DFT results

Formula	Space group	Case	Functional	Vacuum work function [eV]
PdNiSb	F-43m	(110) surface, 6.2 Å film	HSE06	4.71
Nb₄MoGe₃	I4/mcm, tetragonal	(101) surface, 6.8-Å-thick slab	HSE06	3.99
NbW₂Mo₄	Fmmm, orthorhombic	(100) surface, 4.7-Å-thick slab	PBEsol	4.04
BaRhIn₂	-	thin film exposing the (001) face, thickness ≈ 8 Å, Ga substituted for the outermost In	LDA	3.78